DFT results

Calculations on an arsenic atom occupying a tellurium lattice site in monoclinic Br₃NbTe in P2/c, monoclinic (substituted fraction x = 1/8) with mBEEF yield a net spin moment of the cell of 1 μB and a largest spin moment on one atom of 0.401 μB.

With rev-vdW-DF2, we obtain for a two-dimensional crystal of Janus SSeSn (5-layer stack) (remark: doubtful) an electron affinity of 6.33 eV.